{"compound": "(111)-oriented dicesium hexachloroiridate surface", "space_group": "Fm-3m", "system": "film 5.8 angstroms in thickness", "method": "PET-OMat-S (machine-learned potential)", "surface energy [J m⁻²]": 0.05}
{"compound": "(0001)-oriented t-tellurium surface", "system": "film 9.9 angstroms in thickness", "method": "GGA-PBEsol", "surface energy [J m⁻²]": 0.49}
{"compound": "(010)-oriented ordered NbAs0.5P0.5 surface", "space_group": "Imm2", "system": "film 6.8 angstroms in thickness", "method": "PET-OMat-S (machine-learned potential)", "surface energy [J m⁻²]": 2.31}
{"compound": "(110)-oriented CaF2-type platinum dialuminide surface", "system": "film 8.3 angstroms in thickness", "method": "GGA-PBEsol", "surface energy [J m⁻²]": 1.50}
{"compound": "(11-20)-oriented Mg3STe2 surface", "space_group": "P-3m1", "system": "film 4.0 angstroms in thickness", "method": "GGA-PBEsol", "surface energy [J m⁻²]": 0.41}
{"compound": "HfVO4", "space_group": "I41md", "system": "(110) surface, 4.7 Å film", "method": "MACE-MPA-0 (machine-learned potential)", "surface energy [J m⁻²]": 0.84}
{"compound": "CaB6", "space_group": "Pm-3m", "system": "(110) surface, 14.6 Å film", "method": "DFT-LDA", "remark": "doubtful: it includes the strain energy of another functional's geometry", "surface energy [J m⁻²]": 3.22}
{"compound": "(100)-oriented Ni2KSe2 surface", "space_group": "I4/mmm", "system": "film 7.7 angstroms in thickness", "method": "SevenNet-0 (machine-learned potential)", "surface energy [J m⁻²]": 0.07}
{"compound": "(010)-oriented Al5Ni3Fe2 surface", "space_group": "C2/m", "system": "film 4.0 angstroms in thickness", "method": "GGA-PBEsol", "remark": "doubtful", "surface energy [J m⁻²]": 2.30}
{"compound": "(010)-oriented ZnMg5O6 surface", "space_group": "Cmmm", "system": "film 19.0 angstroms in thickness", "method": "GGA-PBEsol", "surface energy [J m⁻²]": 0.99}
{"compound": "WMo2Si6", "space_group": "C222", "system": "(001) surface, 13.2 Å film", "method": "PET-OMat-S+D3(BJ) (machine-learned potential)", "surface energy [J m⁻²]": 2.41}
{"compound": "(110)-oriented zinc tin antimonide surface", "space_group": "I-42d", "system": "film 8.9 angstroms in thickness", "method": "revPBE+D3(BJ)", "remark": "doubtful: it includes the strain energy of another functional's geometry", "surface energy [J m⁻²]": 0.71}
{"compound": "(11-20)-oriented ordered In0.4Ga0.4Al0.2P surface", "space_group": "R3m", "system": "film 6.0 angstroms in thickness", "method": "DFT-LDA", "remark": "doubtful: it includes the strain energy of another functional's geometry", "surface energy [J m⁻²]": 0.95}
{"compound": "(100)-oriented Cu3Pt surface", "space_group": "P2/m", "system": "film 8.4 angstroms in thickness", "method": "DFT-LDA", "surface energy [J m⁻²]": 2.34}
{"compound": "SnPb2SeTe2", "space_group": "P-3m1", "system": "(11-20) surface, 6.6 Å film", "method": "MACE-MPA-0 (machine-learned potential)", "surface energy [J m⁻²]": 0.37}
{"compound": "In3AsSb2", "space_group": "Imm2", "system": "(010) surface, 13.5 Å film", "method": "PBE+D4", "remark": "doubtful: it includes the strain energy of another functional's geometry", "surface energy [J m⁻²]": 0.54}
{"compound": "WPb2", "space_group": "P6222", "system": "(0001) surface, 12.7 Å film", "method": "PET-OMAD-S (machine-learned potential)", "surface energy [J m⁻²]": 0.50}
{"compound": "(100)-oriented GaIn2As3 surface", "space_group": "I-4m2", "system": "film 4.2 angstroms in thickness", "method": "DFT-LDA", "surface energy [J m⁻²]": 0.57}
{"compound": "(100)-oriented Cu2Co surface", "space_group": "C2/m", "system": "film 6.1 angstroms in thickness", "method": "GGA-PBE", "remark": "doubtful: it includes the strain energy of another functional's geometry", "surface energy [J m⁻²]": 1.77}
{"compound": "(100)-oriented Al4CuRu surface", "space_group": "I422", "system": "film 12.0 angstroms in thickness", "method": "DFT-LDA", "remark": "doubtful: it includes the strain energy of another functional's geometry", "surface energy [J m⁻²]": 1.84}
{"compound": "(100)-oriented ordered RuP0.5As0.5 surface", "space_group": "Pmn21", "system": "film 8.0 angstroms in thickness", "method": "GGA-PBEsol", "surface energy [J m⁻²]": 1.59}
{"compound": "(10-11)-oriented trimagnesium diphosphide surface", "space_group": "P-3m1", "system": "film 12.5 angstroms in thickness", "method": "GGA-PBEsol", "surface energy [J m⁻²]": 1.03}
{"compound": "(11-20)-oriented VTaN2 surface", "space_group": "P-6m2", "system": "film 8.5 angstroms in thickness", "method": "GGA-PBEsol", "surface energy [J m⁻²]": 3.30}
{"compound": "NbPS", "space_group": "Immm", "system": "(001) surface, 6.0 Å film", "method": "r²SCAN", "remark": "doubtful: it includes the strain energy of another functional's geometry", "surface energy [J m⁻²]": 1.46}